Calculated properties

Q: What does PBEsol (partly with r2SCAN force constants) + T-matrix and Boltzmann transport give for a vacant As lattice site in zincblende InAs in F-43m (charge +3, no free-carrier scattering) (remark: the same calculation in r2SCAN missed its lab check on dopants that give free carriers; the defect's scattering is probably a little low; the host's gap nearly or wholly closes in this functional; a lower structure may have been missed; this charge state may not be the stable one)?
A: The lattice thermal conductivity at 300 K (1e17 defects/cm³) is 20.7 W/(m K), the lattice thermal conductivity at 300 K (1e18 defects/cm³) is 19.7 W/(m K), the lattice thermal conductivity at 300 K (1e19 defects/cm³) is 14.8 W/(m K), the lattice thermal conductivity at 300 K (1e20 defects/cm³) is 7.29 W/(m K) and the lattice thermal conductivity at 300 K (1e21 defects/cm³) is 2.83 W/(m K).

Task: estimate the HSE06 (partly with r2SCAN force constants) + T-matrix and Boltzmann transport result for Se on Si's site in diamond cubic Si in Fd-3m (charge +1, 1 unpaired electron, no free-carrier scattering, 1e20 defects/cm³) (remark: the same calculation in r2SCAN missed its lab check on dopants that give free carriers; leaves out scattering by the defect's spin or reorientation; from a small supercell, whose images affect the defect strongly).
Answer: lattice thermal conductivity at 300 K (free paths limited by boundaries to 20 nm) 12.9 W/(m K), lattice thermal conductivity at 300 K (free paths limited by boundaries to 100 nm) 22.9 W/(m K) and lattice thermal conductivity at 300 K (free paths limited by boundaries to 1000 nm) 35.2 W/(m K)

Task: estimate the r2SCAN + T-matrix and Boltzmann transport result for substitutional C (C<sub>Ge</sub>) in diamond-cubic Ge in Fd-3m (neutral, 1e20 defects/cm³) (remark: this method missed its lab check).
Answer: lattice thermal conductivity at 300 K (free paths limited by boundaries to 20 nm) 7.06 W/(m K), lattice thermal conductivity at 300 K (free paths limited by boundaries to 100 nm) 14.4 W/(m K) and lattice thermal conductivity at 300 K (free paths limited by boundaries to 1000 nm) 26.6 W/(m K)

Q: What does PBEsol (partly with r2SCAN force constants) + T-matrix and Boltzmann transport give for Mg replacing Al (Mg<sub>Al</sub>) in sapphire (Al<sub>2</sub>O<sub>3</sub>) (charge -1, no free-carrier scattering, 1e20 defects/cm³, averaged over directions) (remark: the same calculation in r2SCAN missed its lab check on dopants that give free carriers; the defect's scattering is probably a little low)?
A: The lattice thermal conductivity at 300 K (free paths limited by boundaries to 20 nm) is 12.2 W/(m K), the lattice thermal conductivity at 300 K (free paths limited by boundaries to 100 nm) is 20.4 W/(m K) and the lattice thermal conductivity at 300 K (free paths limited by boundaries to 1000 nm) is 29.9 W/(m K).

Task: estimate the HSE06 (partly with r2SCAN force constants) + T-matrix and Boltzmann transport result for C replacing O (C<sub>O</sub>) in B1 MgO (charge +4, C relaxed off the site, like an interstitial beside a vacancy, no free-carrier scattering, 1e20 defects/cm³) (remark: the same calculation in r2SCAN missed its lab check on dopants that give free carriers; the defect's scattering is probably a little low).
Answer: lattice thermal conductivity at 300 K (free paths limited by boundaries to 20 nm) 13.3 W/(m K), lattice thermal conductivity at 300 K (free paths limited by boundaries to 100 nm) 19.1 W/(m K) and lattice thermal conductivity at 300 K (free paths limited by boundaries to 1000 nm) 25.4 W/(m K)

Q: What does PBEsol (partly with r2SCAN force constants) + T-matrix and Boltzmann transport give for an O interstitial (O<sub>i</sub>) in β-Si<sub>3</sub>N<sub>4</sub> (neutral, averaged over directions) (remark: the same calculation in r2SCAN missed its lab check; this method makes the pure crystal's conductivity far too high)?
A: The lattice thermal conductivity at 300 K (1e17 defects/cm³) is 163 W/(m K), the lattice thermal conductivity at 300 K (1e18 defects/cm³) is 162 W/(m K), the lattice thermal conductivity at 300 K (1e19 defects/cm³) is 151 W/(m K), the lattice thermal conductivity at 300 K (1e20 defects/cm³) is 108 W/(m K) and the lattice thermal conductivity at 300 K (1e21 defects/cm³) is 52.5 W/(m K).

Task: estimate the r2SCAN + T-matrix and Boltzmann transport result for Rh on C's site in 4H-SiC in P63mc (4H polytype, quasi-cubic (k) C site, charge +1, no free-carrier scattering, 1e20 defects/cm³, averaged over directions) (remark: this method missed its lab check on dopants that give free carriers).
Answer: lattice thermal conductivity at 300 K (with only the defect's mass change) 167 W/(m K)

Q: What does r2SCAN + T-matrix and Boltzmann transport give for Cr replacing Ga (Cr<sub>Ga</sub>) in monoclinic Ga<sub>2</sub>O<sub>3</sub> (octahedral Ga site, neutral, 3 unpaired electrons, averaged over directions) (remark: this method missed its lab check; leaves out scattering by the defect's spin or reorientation)?
A: The lattice thermal conductivity at 300 K (1e17 defects/cm³) is 18.7 W/(m K), the lattice thermal conductivity at 300 K (1e18 defects/cm³) is 18.7 W/(m K), the lattice thermal conductivity at 300 K (1e19 defects/cm³) is 18.7 W/(m K), the lattice thermal conductivity at 300 K (1e20 defects/cm³) is 18.3 W/(m K) and the lattice thermal conductivity at 300 K (1e21 defects/cm³) is 15.7 W/(m K).

Q: What does HSE06 (partly with r2SCAN force constants) + T-matrix and Boltzmann transport give for Zr replacing Al (Zr<sub>Al</sub>) in zincblende AlP in F-43m (charge +1, no free-carrier scattering, 1e20 defects/cm³) (remark: the same calculation in r2SCAN missed its lab check on dopants that give free carriers; from a small supercell, whose images affect the defect strongly)?
A: The lattice thermal conductivity at 300 K (with only the defect's mass change) is 53.5 W/(m K).

Q: What does HSE06 (partly with r2SCAN force constants) + T-matrix and Boltzmann transport give for Nb replacing Zn (Nb<sub>Zn</sub>) in zincite (ZnO) (charge +3, no free-carrier scattering, 1e20 defects/cm³, averaged over directions) (remark: the same calculation in r2SCAN missed its lab check on dopants that give free carriers; the defect's scattering is probably a little low; the change in the bonds probably reaches beyond the atoms calculated)?
A: The lattice thermal conductivity at 300 K (free paths limited by boundaries to 20 nm) is 7.58 W/(m K), the lattice thermal conductivity at 300 K (free paths limited by boundaries to 100 nm) is 12.3 W/(m K) and the lattice thermal conductivity at 300 K (free paths limited by boundaries to 1000 nm) is 19.1 W/(m K).

Q: What does HSE06 (partly with r2SCAN force constants) + T-matrix and Boltzmann transport give for C on N's site in wurtzite AlN in P63mc (neutral, 1 unpaired electron, 1e20 defects/cm³, averaged over directions) (remark: the same calculation in r2SCAN missed its lab check; leaves out scattering by the defect's spin or reorientation; from a small supercell, whose images affect the defect strongly)?
A: The lattice thermal conductivity at 300 K (with only the defect's mass change) is 339 W/(m K) and the lattice thermal conductivity at 300 K (with only the defect's force-constant change) is 150 W/(m K).

Task: estimate the r2SCAN + T-matrix and Boltzmann transport result for B replacing Ge (B<sub>Ge</sub>) in zincblende Ge<sub>0.5</sub>Si<sub>0.5</sub> in F-43m (ordered model, charge -1, no free-carrier scattering) (remark: this method missed its lab check on dopants that give free carriers; the real, disordered material conducts heat much less well).
Answer: lattice thermal conductivity at 300 K (1e17 defects/cm³) 128 W/(m K), lattice thermal conductivity at 300 K (1e18 defects/cm³) 127 W/(m K), lattice thermal conductivity at 300 K (1e19 defects/cm³) 117 W/(m K), lattice thermal conductivity at 300 K (1e20 defects/cm³) 76.5 W/(m K) and lattice thermal conductivity at 300 K (1e21 defects/cm³) 29.5 W/(m K)

Q: What does r2SCAN + T-matrix and Boltzmann transport give for a Zn interstitial (Zn<sub>i</sub>) in diamond (C) (charge -1, 1 unpaired electron, no free-carrier scattering) (remark: this method missed its lab check on dopants that give free carriers; leaves out scattering by the defect's spin or reorientation; rough, as it's largely extrapolated to long waves)?
A: The lattice thermal conductivity at 300 K (1e21 defects/cm³) is 137 W/(m K).

Task: estimate the HSE06 (partly with r2SCAN force constants) + T-matrix and Boltzmann transport result for H on N's site in BN in F-43m (charge -2, H relaxed off the site, like an interstitial beside a vacancy, no free-carrier scattering, 1e20 defects/cm³) (remark: the same calculation in r2SCAN missed its lab check on dopants that give free carriers; the defect's scattering is probably a little low; from a small supercell, whose images affect the defect strongly).
Answer: lattice thermal conductivity at 300 K (with only the defect's force-constant change) 345 W/(m K)

Task: estimate the PBEsol (partly with r2SCAN force constants) + T-matrix and Boltzmann transport result for Ir replacing Ga (Ir<sub>Ga</sub>) in hexagonal GaN (charge +2, no free-carrier scattering, 1e20 defects/cm³) (remark: the same calculation in r2SCAN missed its lab check on dopants that give free carriers; the defect's scattering is probably a little low; from a small supercell, whose images affect the defect strongly).
Answer: lattice thermal conductivity at 300 K (perpendicular to c) 82.1 W/(m K) and lattice thermal conductivity at 300 K (along c) 76.8 W/(m K)

Task: estimate the r2SCAN + T-matrix and Boltzmann transport result for C replacing P (C<sub>P</sub>) in zincblende GaP (charge -1, no free-carrier scattering, 1e20 defects/cm³) (remark: this method missed its lab check on dopants that give free carriers).
Answer: lattice thermal conductivity at 300 K (with only the defect's mass change) 97.5 W/(m K)

Task: estimate the r2SCAN + T-matrix and Boltzmann transport result for Ru replacing Ga (Ru<sub>Ga</sub>) in zincblende GaAs (charge +1, no free-carrier scattering, 1e20 defects/cm³) (remark: this method missed its lab check on dopants that give free carriers).
Answer: lattice thermal conductivity at 300 K (with only the defect's mass change) 38.9 W/(m K)

Task: estimate the HSE06 (partly with r2SCAN force constants) + T-matrix and Boltzmann transport result for N replacing O (N<sub>O</sub>) in bromellite (BeO) (neutral, 1 unpaired electron, averaged over directions) (remark: the same calculation in r2SCAN missed its lab check; leaves out scattering by the defect's spin or reorientation).
Answer: lattice thermal conductivity at 300 K (1e17 defects/cm³) 382 W/(m K), lattice thermal conductivity at 300 K (1e18 defects/cm³) 378 W/(m K), lattice thermal conductivity at 300 K (1e19 defects/cm³) 349 W/(m K), lattice thermal conductivity at 300 K (1e20 defects/cm³) 222 W/(m K) and lattice thermal conductivity at 300 K (1e21 defects/cm³) 76.3 W/(m K)

Task: estimate the r2SCAN + T-matrix and Boltzmann transport result for Nb replacing Ga (Nb<sub>Ga</sub>) in ZnInGaO<sub>4</sub> in R3m (ordered model, charge +2, no free-carrier scattering, 1e20 defects/cm³, averaged over directions) (remark: this method missed its lab check on dopants that give free carriers; the real, disordered material conducts heat much less well).
Answer: lattice thermal conductivity at 300 K (with only the defect's mass change) 24.5 W/(m K)

Task: estimate the HSE06 (partly with r2SCAN force constants) + T-matrix and Boltzmann transport result for Mo replacing In (Mo<sub>In</sub>) in zincblende InP (charge +1, 2 unpaired electrons, no free-carrier scattering, 1e20 defects/cm³) (remark: the same calculation in r2SCAN missed its lab check on dopants that give free carriers; the defect's scattering is probably a little low; leaves out scattering by the defect's spin or reorientation).
Answer: lattice thermal conductivity at 300 K (free paths limited by boundaries to 20 nm) 4.26 W/(m K), lattice thermal conductivity at 300 K (free paths limited by boundaries to 100 nm) 10.3 W/(m K) and lattice thermal conductivity at 300 K (free paths limited by boundaries to 1000 nm) 23.4 W/(m K)

Q: What does r2SCAN + T-matrix and Boltzmann transport give for a vacant Hf lattice site in monoclinic HfO<sub>2</sub> in P2<sub>1</sub>/c (charge -4, no free-carrier scattering, averaged over directions) (remark: this method missed its lab check on dopants that give free carriers; the defect's scattering is probably a little low; the change in the bonds probably reaches beyond the atoms calculated; the host's anharmonic force constants fit less well than usual; a lower structure may have been missed; this charge state may not be the stable one)?
A: The lattice thermal conductivity at 300 K (1e17 defects/cm³) is 13.0 W/(m K), the lattice thermal conductivity at 300 K (1e18 defects/cm³) is 12.9 W/(m K), the lattice thermal conductivity at 300 K (1e19 defects/cm³) is 12.1 W/(m K), the lattice thermal conductivity at 300 K (1e20 defects/cm³) is 8.31 W/(m K) and the lattice thermal conductivity at 300 K (1e21 defects/cm³) is 3.56 W/(m K).